Task: estimate the r2SCAN result for the [1-100] symmetric tilt grain boundary with boundary plane (1 1 -2 10) in hcp Ru.
Answer: min. Ru-Ru interatomic distance, d_min 2.43 Å

Q: What does r2SCAN give for Ru on the Al site at the Σ3 (111)[1-10] symmetric tilt grain boundary of CsCl-type RuAl (solute coverage of 6.49 nm⁻²)?
A: The min. Ru-Ru interatomic distance, d_min is 2.71 Å, the closest Ru-Al approach is 3.14 Å, the Ru solute Bader net charge is 0.00 e and the grain boundary expansion relative to the clean boundary, measured along the boundary normal is 0.15 Å.